First-principles data

otherwise H-covered Si(001)-2×1 with rebonded SB steps, reaction CH3* + H* → CH4(g) (recombinative desorption) at two neighbouring rebonded atoms at a step's foot (Ge-CH3 and Ge-H), 4.73 nm² cell by transition-state theory on rev-vdW-DF2//r2SCAN+rVV10 (remark: r2SCAN+rVV10 missed its lab check on barriers; a state with two lone dangling bonds may have a lower, spin-polarized form) => log10(k/s⁻¹) at 400 °C -2.9, log10(k/s⁻¹) at 600 °C 0.8, log10(k/s⁻¹) at 800 °C 3.1, log10(k/s⁻¹) at 1000 °C 4.7
clean Si(001)-2×1 treated in a periodic cell of four dimers, reaction GeH4(g) → GeH3* + H* (dissociative adsorption) at the two atoms of one dimer (bare Si and bare Si), lateral cell area of 1.18 nm² by transition-state theory on HSE06-D3(BJ)//r2SCAN+rVV10 (remark: r2SCAN+rVV10 missed its lab check on barriers) => base-10 logarithm of the rate constant (s⁻¹) at 800 °C, with the adsorbed state as the initial state 10.5, base-10 logarithm of the rate constant (s⁻¹) at 1000 °C, with the adsorbed state as the initial state 10.8
α-cristobalite SiO2 cut along the (101) plane and hydroxylated to 4.9 Q³ Si–OH groups per nm², etch step (*CH2)(*O)2SiF + HF(g) + H2O(g) → (*CH2)(*O)SiF2 + *OH + H2O(g) (HF breaking the Si-O back bond, with H2O as the proton's relay; CH2 in place of one of the site's O neighbours), 1.63 nm² slab model by transition-state theory on HSE06-D3(BJ)//r2SCAN+rVV10 (remark: r2SCAN+rVV10 missed its lab check on barriers; the products lie above the transition state) => log10 of the forward rate constant (s⁻¹) at 25 °C, starting from the adsorbed reactant -15.1, log10 of the forward rate constant (s⁻¹) at 250 °C, starting from the adsorbed reactant -4.0, log10 of the forward rate constant (s⁻¹) at 600 °C, starting from the adsorbed reactant 1.8
otherwise clean Ge(001)-2×1 at ε∥ = −3.0%, reaction Cl* + H* → HCl(g) (recombinative desorption) at the two atoms of one dimer (Ge-Cl and Ge-H), lateral cell area of 2.41 nm² by transition-state theory on HSE06-D3(BJ)//r2SCAN+rVV10 (remark: r2SCAN+rVV10 missed its lab check on barriers; the products lie above the transition state) => log10(k/s⁻¹) at 300 °C -0.9, log10(k/s⁻¹) at 400 °C 1.2, log10(k/s⁻¹) at 500 °C 2.8
β-Si3N4(0001) terminated with 6.0 NH2 and 6.0 NH groups per nm², reaction N-ZrCl3* + NH3 → N-ZrCl2(NH2)* + HCl (co-reactant's ligand exchange; following N-H* + ZrCl4 → N-ZrCl3* + HCl; the grafted Zr is bonded to one N and three NH2 of the surface), lateral cell area of 1.50 nm² by transition-state theory on ωB97M-V//r2SCAN+rVV10 (remark: r2SCAN+rVV10 missed its lab check on barriers; the products lie above the transition state; the saddle may be that of another motion) => base-10 logarithm of the rate constant (s⁻¹) at 300 °C, with the adsorbed state as the initial state 1.7, base-10 logarithm of the rate constant (s⁻¹) at 400 °C, with the adsorbed state as the initial state 3.4
4H-SiC(0001) with a single hydrogen atom chemisorbed on each first-layer Si atom, etch step (*C)2SiF2 + HF(g) + H2O(g) → (*C)SiF3 + *CH + H2O(g) (HF breaking the Si-C back bond, with H2O as the proton's relay; once the site has reacted with 1 HF), 0.98 nm² slab model by transition-state theory on rev-vdW-DF2//r2SCAN+rVV10 (remark: r2SCAN+rVV10 missed its lab check on barriers; on the hexagonally stacked one of this polytype's two terraces) => log10 of the forward rate constant (s⁻¹) at 25 °C, starting from the adsorbed reactant -27.7, log10 of the forward rate constant (s⁻¹) at 250 °C, starting from the adsorbed reactant -11.6, log10 of the forward rate constant (s⁻¹) at 600 °C, starting from the adsorbed reactant -3.0